Within a mean-field microkinetic model on optB88-vdW//rev-vdW-DF2 (worse than guessing on published processes), Ir(111) surface under thermal ALD of Ir with Ir(CH2CHCH2)(CO)3, O2 and CH3OH supplied in turn (doses: 10 Pa for 2 s then 100 Pa for 10 s then 100 Pa for 10 s, with 5 s purges) (remark: this model missed its lab check; the model has no sink for the precursor's carbon, so any that stays limits growth; unlimited, CVD-like growth from an endless supply of gas, with solid C favoured; the outcome rests on a by-product's vapour pressure, which is very unsure) is found to have a net per-cycle Ir growth at 400 °C of 1400 atoms/nm².